DFT results

Within r2SCAN+rVV10, a neutral vacancy on the Hg sublattice (VHg) in ordered Mg0.5Hg0.5Te (#122) (Hg-rich) is found to have a formation energy E_f of 2.22 eV.